Simulation summary

compound	theory	shortest O–Zr bond length between adsorbate and surface [Å]	nearest-neighbor distance from adsorbate Si to surface Si [Å]	shortest Si–Zr bond length between adsorbate and surface [Å]	C–H bond length in the adsorbate [Å]	C–O bond length in the adsorbate [Å]	O–Si bond length in the adsorbate [Å]
SiCl2OCH3/ZrSi2(021) (c < a < b setting, Si-terminated)	rev-vdW-DF2	2.41	2.30	3.32	1.10	1.45	1.68